Ti2AgAl3 (P63/mmc)
functional: vdW-DF-C09
theoretical bandgap energy: 0.00 eV

Cd3Zn2S2Te3 (Imm2)
functional: PBEsol+SOC
formation enthalpy: -0.47 eV per atom

Re3VS4Te4 (R3m)
functional: r²SCAN
formation enthalpy: -0.54 eV per atom

Fe8S4TeSe3 (I4mm)
functional: PBEsol+DMFT
max. long-lived d moment (PM state): 0.371 μ_B
highest instantaneous on-site magnetic moment of the d electrons: 1.849 μ_B
quasiparticle mass enhancement factor m*/m_b: 1.566

ZrTiSSe3 (Pm)
functional: OFR2
density of states N(E) averaged over approximately E_F ± 0.2 eV: 0.077 states/eV per atom

LiAuH2S2 (Pm)
functional: PET-OMAD-S (machine-learned potential)
mean atomic volume: 15.4 A^3/atom

HfMgTi2Bi2 (I4mm)
functional: r²SCAN
formation enthalpy: -0.20 eV per atom

SrCuF6 (R-3m)
functional: PBEsol
ρ: 4.467 g/cc
average distance from each atom to its closest neighbor: 1.941 Å
a-axis lattice constant: 7.196 Å
cell length c: 6.594 Å
average Sr-site bond length (10 nearest neighbors): 2.642 Å

CoRu2Cu (P4/mmm)
functional: BLYP+SOC
remark: doubtful
magnetic moment: 0.16 Bohr magnetons per atom

BaRu2GeP (I4mm)
functional: HSE06
remark: without LO-TO splitting
maximum zone-center phonon frequency (no LO-TO splitting): 377 cm⁻¹

Hf2Si2CGe3 (Cmm2)
functional: SOGGA
formation enthalpy: 0.11 eV per atom

C12H14Cl2N2O8 (P-1), pressure: 1.5 GPa
functional: vdW-DF3-opt1
theoretical direct gap E_g,dir: 3.221 eV